Calculated properties

1. SiCl2I on the Si-terminated C49-TiSi2(021) surface (a < c < b): rev-vdW-DF2 (remark: the surface itself rearranges; a bond is so stretched that an adsorbate may be little more than its pieces; some starts fell apart, so it may be short-lived) shortest bond from adsorbate Si to surface Si 2.30 Å, shortest bond from adsorbate Si to surface Ti 2.59 Å, shortest bond from adsorbate Cl to surface Ti 2.65 Å, shortest bond from adsorbate I to surface Si 2.51 Å, shortest bond from adsorbate I to surface Ti 3.19 Å, longest Cl-Si bond length within the adsorbate 2.25 Å
2. SiF2CH3/NiSi(010) (Ni/Si-terminated, axis convention b < a < c): rev-vdW-DF2 shortest bond from adsorbate Si to surface Si 2.36 Å, C-H bond length within the adsorbate 1.10 Å, C-Si bond length within the adsorbate 1.86 Å, Si-F bond length within the adsorbate 1.62 Å
3. SiHI adsorbed on Si-terminated t-MoSi2(112): rev-vdW-DF2 shortest bond from adsorbate Si to surface Si 2.27 Å, shortest bond from adsorbate Si to surface Mo 2.55 Å, Si-H bond length within the adsorbate 1.50 Å, Si-I bond length within the adsorbate 2.51 Å
4. SiH2I adsorbed on Si-terminated ZrSi2(021) (axes c < a < b): rev-vdW-DF2 shortest bond from adsorbate Si to surface Si 2.32 Å, shortest bond from adsorbate Si to surface Zr 2.99 Å, shortest bond from adsorbate H to surface Zr 2.15 Å, longest Si-H bond length within the adsorbate 1.56 Å, Si-I bond length within the adsorbate 2.47 Å